Simulation summary

We ran PBEsol on HSE06 geometries on a lithium-for-aluminum substitution (Li$_{\mathrm{Al}}$) in AlN (q = 0, S = 1, approx. Cs point group) and found that its total spin-up minus spin-down population of the Al atoms is 0.04 electrons, its total spin-up minus spin-down population of the Li atoms is 0.06 electrons and its total spin-up minus spin-down population of the N atoms is 1.91 electrons.